First-principles data

[r2SCAN meta-GGA] LaYPd [P2₁/c]: interband contribution to ε2 at 3 eV = 7.7, interband contribution to ε2 at 5 eV = 5.9
[r2SCAN meta-GGA] SrCaRuO₄ [I4mm]: interband contribution to ε2 at 0.5 eV = 0.97, interband contribution to ε2 at 0.75 eV = 0.23, interband contribution to ε2 at 1 eV = 0.11, interband contribution to ε2 at 1.25 eV = 0.05, interband contribution to ε2 at 1.5 eV = 0.03, interband contribution to ε2 at 2 eV = 0.09
[r2SCAN meta-GGA] L21 Ni₂ZrAl: interband contribution to ε2 at 0.5 eV = 58, interband contribution to ε2 at 0.75 eV = 42, interband contribution to ε2 at 1 eV = 19, interband contribution to ε2 at 1.25 eV = 10, interband contribution to ε2 at 1.5 eV = 8.7, interband contribution to ε2 at 2 eV = 14
[r2SCAN meta-GGA] PrPdSn [P-62m]: interband contribution to ε2 at 0.5 eV = 15, interband contribution to ε2 at 0.75 eV = 20, interband contribution to ε2 at 1 eV = 34, interband contribution to ε2 at 1.25 eV = 30, interband contribution to ε2 at 1.5 eV = 31, interband contribution to ε2 at 2 eV = 19